Simulation summary

r2SCAN meta-GGA gives substitutional molybdenum on the zinc site in zinc nitride (ZnN$_{6}$) in C2 (12.5% Mo) a net spin moment of the cell of 2 μB.
optB88-vdW gives substitutional cobalt on the thallium site in sodium yttrium thallium bromide (Na$_{2}$YTlBr$_{6}$) in R3 (1 in 4) a net spin moment of the cell of 2.003 μB and a largest spin moment on one atom of 1.877 μB.
DFT (PBEsol) predicts that substitutional nickel on the iron site in Fe-Co-Ga compound FeCo$_{4}$Ga$_{3}$ in P4/mmm (1 in 4) (remark: doubtful) has a net spin moment of the cell of 17.84 μB.
r2SCAN+rVV10 gives substitutional copper on the iron site in pyrite-type FeF$_{2}$ (1 in 16) a net spin moment of the cell of 61 μB and a largest spin moment on one atom of 3.635 μB.
optB86b-vdW gives neutral selenium on the thallium site (8-fold site) in Tl$_{2}$SiSe$_{3}$ in P$\bar{1}$ (36-atom cell) (remark: doubtful) a net spin moment of the cell of 0.999 μB and a largest spin moment on one atom of 0.256 μB.
r2SCAN+rVV10 predicts that substitutional molybdenum on the rhenium site (7-fold site) in rhenium iodide (ReI$_{3}$) in P2$_{1}$/m (1 in 6) has a net spin moment of the cell of 1 μB and a largest spin moment on one atom of 0.382 μB.
EV93 predicts that substitutional platinum on the beryllium site in beta-BeO (12.5% Pt) has a net spin moment of the cell of 2 μB and a largest spin moment on one atom of 1.189 μB.
DFT-LDA predicts that the neutral silicon vacancy (site 2 of 5) in GeSi$_{5}$ in Cc (72-atom cell) (remark: doubtful) has a net spin moment of the cell of 0.500 μB and a largest spin moment on one atom of 0.069 μB.
r2SCAN meta-GGA gives a neutral Ca vacancy in Ca3Al3Si2TaO14 in P321 (46-atom cell) a net spin moment of the cell of 2 μB and a largest spin moment on one atom of 0.427 μB.
DFT (PBEsol) gives P substituting for Se (site 5 of 6) in MgCdSe2 in P3m1 (1 in 24) (remark: doubtful: the moment doesn't fit the electron count, so bands are partly filled on this k-mesh) a net spin moment of the cell of 0.702 μB and a largest spin moment on one atom of 0.273 μB.
r2SCAN meta-GGA predicts that substitutional iridium on the magnesium site in cubic MgO$_{2}$ (1 in 8) has a net spin moment of the cell of 1 μB and a largest spin moment on one atom of 0.086 μB.
DFT (PBEsol) predicts that In substituting for Zn in MgZn2S3 in Cm (1 in 10) (remark: doubtful: it relaxed to a cell whose proportions differ from the given one's by over 8%) has a net spin moment of the cell of 0.924 μB and a largest spin moment on one atom of 0.230 μB.
r2SCAN+D3(BJ) predicts that substitutional vanadium on the silicon site (site 2 of 2) in SiO$_{2}$ in C2/c (1 in 18) (remark: doubtful: the cell isn't fully relaxed) has a net spin moment of the cell of 1 μB and a largest spin moment on one atom of 0.789 μB.
r2SCAN meta-GGA gives substitutional germanium on the sulfur site in zinc-blende CdS in F$\bar{4}$3m (1 in 16) a net spin moment of the cell of 1.998 μB.
DFT (PBEsol) gives substitutional nickel on the zinc site in chalcopyrite ZnSiP$_{2}$ (1 in 8) (remark: doubtful: the moment doesn't fit the electron count, so bands are partly filled on this k-mesh) a net spin moment of the cell of 1.331 μB and a largest spin moment on one atom of 0.538 μB.
r2SCAN+rVV10 predicts that Sn substituting for Se in zinc-blende BeSe in F-43m (1 in 27) has a net spin moment of the cell of 2 μB and a largest spin moment on one atom of 0.346 μB.
HSE06 hybrid DFT predicts that the neutral cesium vacancy in cesium potassium sulfide (CsKS) in P4/nmm (24-atom cell) has a net spin moment of the cell of 1 μB and a largest spin moment on one atom of 0.159 μB.
HSE06+D3(BJ) predicts that substitutional bismuth on the selenium site (site 3 of 3) in WMoSSe$_{3}$ in P2/m (1 in 12) (remark: doubtful) has a net spin moment of the cell of 0.251 μB and a largest spin moment on one atom of 0.118 μB.
r2SCAN+D3(BJ)-ATM predicts that substitutional rhodium on the silicon site in SiC$_{2}$N$_{4}$ in Pn$\bar{3}$m (1 in 8) has a net spin moment of the cell of 1 μB and a largest spin moment on one atom of 0.673 μB.
DFT (PBEsol) predicts that a neutral Sc vacancy (site 2 of 2) in Sc3Ga2Al3P8 in Cmm2 (32-atom cell) (remark: doubtful: the cell, or its vacuum, may be too small for this result) has a net spin moment of the cell of 0.332 μB and a largest spin moment on one atom of 0.049 μB.
r2SCAN meta-GGA gives substitutional fluorine on the oxygen site (site 4 of 8) in HfTiGe$_{2}$O$_{8}$ in Cm (1 in 24) a net spin moment of the cell of 1 μB and a largest spin moment on one atom of 0.552 μB.
r2SCAN+D3(BJ)-ATM predicts that substitutional palladium on the zinc site in LN-type ZnSnO$_{3}$ (1 in 8) has a net spin moment of the cell of 2 μB and a largest spin moment on one atom of 1.322 μB.
DFT (PBEsol) gives substitutional chromium on the silicon site (site 2 of 3) in HP2-SiS$_{2}$ (1 in 12) a net spin moment of the cell of 2 μB and a largest spin moment on one atom of 1.717 μB.
DFT-LDA predicts that substitutional phosphorus on the sulfur site in Sn$_{3}$S$_{2}$Se$_{4}$ in P$\bar{3}$m1 (12.5% P) (remark: doubtful: the moment doesn't fit the electron count, so bands are partly filled on this k-mesh) has a net spin moment of the cell of 0.780 μB and a largest spin moment on one atom of 0.144 μB.
DFT (PBEsol) predicts that Re substituting for Si in 3C-SiC in F-43m (1 in 27) (remark: doubtful: the moment doesn't fit the electron count, so bands are partly filled on this k-mesh) has a net spin moment of the cell of 1.729 μB and a largest spin moment on one atom of 0.739 μB.
DFT-LDA gives the neutral iridium vacancy (site 1 of 2) in Cr-Ir-Rh compound CrIr$_{2}$Rh in I$\bar{4}$m2 (32-atom cell) (remark: doubtful) a net spin moment of the cell of 7.789 μB.
mBEEF gives substitutional phosphorus on the oxygen site in CoB$_{2}$SnO$_{6}$ in R$\bar{3}$ (1 in 18) a net spin moment of the cell of 10 μB and a largest spin moment on one atom of 2.719 μB.
DFT (PBEsol) predicts that substitutional sodium on the hafnium site in tetragonal perovskite SrHfO$_{3}$ (25% Na) (remark: doubtful: this method may have relaxed the cell to another structure than the given one) has a net spin moment of the cell of 0.245 μB and a largest spin moment on one atom of 0.036 μB.
r2SCAN meta-GGA predicts that substitutional antimony on the titanium site in Ti$_{2}$GeO$_{6}$ in P4$_{2}$/mnm (1 in 8) (remark: doubtful) has a net spin moment of the cell of 0.260 μB and a largest spin moment on one atom of 0.099 μB.
HSE06 hybrid DFT gives O substituting for Cl in rock-salt KCl in Fm-3m (25% O) a net spin moment of the cell of 1 μB and a largest spin moment on one atom of 0.973 μB.
r2SCAN+rVV10 gives a neutral interstitial helium atom in Ta-Mn-Ga compound TaMnGa$_{2}$ in P4/mmm (32-atom cell) (remark: doubtful) a net spin moment of the cell of 26.02 μB.
MS-PBEl gives S substituting for O (site 2 of 2) in Ca3RuO6 in R-3 (1 in 24) a net spin moment of the cell of 8 μB and a largest spin moment on one atom of 1.617 μB.